When rhombohedral Mo₄TaTiW₂ in R-3m is calculated with r2SCAN, the electronic DOS in a window of about ±0.2 eV centered on the Fermi energy is 0.574 states/eV per atom.

When tetragonal Au₃Hf₂Rh in P4mm (+1% uniaxial strain along [110]) is calculated with PBEsol, the electronic DOS in a window of about ±0.2 eV centered on the Fermi energy is 0.442 states/eV per atom, the ΔE vs. the undeformed cell is 1.417 meV per atom and the applied uniaxial stress (σ > 0 for tension) is 2.634 GPa.

When Sr6SnO8 in Fm-3m is calculated with r²SCANh, the calculated E_gap is 3.70 eV.

When cubic CoMgSb in F-43m is calculated with PBEsol, the elastic stiffness constant C44 is 45.51 GPa, the direction-averaged Drude plasma frequency is 5.415 eV, the orientationally averaged ρλ figure of merit is 8.328 10⁻¹⁶ Ω m², the polycrystalline Poisson's ratio ν (Hill average) is 0.289, the longitudinal wave velocity of the polycrystalline aggregate is 5.061 km s⁻¹ and the polycrystalline transverse sound velocity is 2.755 km s⁻¹.

We ran PET-MAD-S 1.6 (machine-learned potential) on rhombohedral Br₆GeK₂Pb in R3 (at 6 GPa) and found that its wavenumber of the lowest-lying optical phonon at the Brillouin zone centre (negative if imaginary) is 33.31 1/cm.

We ran SevenNet-0 (machine-learned potential) on tetragonal PdRu₂Si₂ in P4/mbm and found that its bulk modulus K is 200 GPa.

We ran r2SCAN on hexagonal C₂InSc₄Sn in P-6m2 and found that its mean atomic volume is 18.4 A^3/atom.

When D019 GeMn₃ is calculated with r2SCAN, the mean atomic volume is 14.1 A^3/atom.

When Ta2AgGa5 in P4/mmm (on the lattice of Ta2AgAl5) is calculated with r2SCAN, the electronic DOS in a window of about ±0.2 eV centered on the Fermi energy is 0.439 states/eV per atom.

When c-BP (+3% shear strain between [001] and [110]) is calculated with PET-OMat-S (machine-learned potential), the ΔE vs. the undeformed cell is 5.722 meV per atom and the stress in shear is 5.141 GPa.

When monoclinic Ag₂HgS₂Se₂Si in C2 is calculated with PBEsol+D3(BJ) (remark: doubtful: the gap is so narrow that the bands may be inverted), the harmonic average of the effective mass of holes over crystal directions is 0.918 m₀.

We ran r2SCAN on monoclinic FOSr in C2/m and found that its CBM effective mass is 1.06 m₀.

When tetragonal RhVZn in P4/nmm is calculated with r2SCAN, the mean atomic volume is 13.4 A^3/atom.

When Y3Fe2Hg in P4/mmm is calculated with PBEsol (remark: not the ground state; without LO-TO splitting), the top zone-centre optical mode is 182 1/cm.

When tetragonal Ba₅Bi₂O₂ in P4/mmm is calculated with MS1, the mean atomic volume is 34.6 A^3/atom.

We ran mBEEF on VSiSb in P4/nmm and found that its heat of formation is -0.31 eV/atom.